First-principles data

## MnFe2Ni (#139)
PBEsol+SOC results
remark: doubtful
DOS near EF (about ±0.2 eV): 0.964 states/eV per atom
highest spin moment of any atom: 2.283 μB
max. abs. orbital moment on a single atom: 0.048 μB

## BaY (#164)
DFT (LDA) results
DOS near EF (about ±0.2 eV): 1.410 states/eV per atom

## Nb2BSb (#194)
DFT (LDA) results
DOS near EF (about ±0.2 eV): 0.346 states/eV per atom

## ZrCoCuZn (F-43m)
MS-B86bl results
DOS near EF (about ±0.2 eV): 0.457 states/eV per atom
⟨vF⟩: 3.825 10⁵ m/s
spin polarization around the Fermi energy: 12.60 %
highest spin moment of any atom: 1.551 μB